First-principles data

With DFT-HSE06, we obtain for SrLaAuTe3 (space group Cmcm) a calculated smallest direct band-gap energy Eg,dir of 1.62 eV, a calculated SOC-corrected band gap of 1.20 eV and a calculated Eg^dir (with SOC) of 1.40 eV. Calculations on C14H12N2O (space group P-1) with DFT-HSE06 yield a calculated smallest direct band-gap energy Eg,dir of 3.50 eV and a calculated SOC-corrected band gap of 3.46 eV. Calculations on C34H22S4 (space group C2/m) with DFT-HSE06 yield a calculated smallest direct band-gap energy Eg,dir of 1.25 eV and a calculated SOC-corrected band gap of 1.25 eV. Calculations on CdAlSbSe (space group R3m) with GW (G0W0@r2SCAN) yield a calculated smallest direct band-gap energy Eg,dir of 1.49 eV, a renormalisation factor Z at the valence-band maximum of 0.78, a Z(CBM) of 0.80, a calculated SOC-corrected band gap of 1.30 eV and a calculated Eg^dir (with SOC) of 1.30 eV.